Simulation summary

crystal & functional & remark & adsorption energy (negative values indicate binding) [eV] & energy of formation from CH4(g), NH3(g) and H2(g) [eV] \\
\hline
N(CH3)3 adsorbate on Al/Cu-terminated η2-CuAl(001) slab (axes b < c < a) & rev-vdW-DF2 & this method missed its lab check & -1.25 & 1.38 \\